DFT results

monoclinic ordered Zn0.5Hg0.5S0.75Se0.25 (Pm) was studied in hybrid DFT (HSE06), where its mean electron effective mass equals 0.12 electron masses.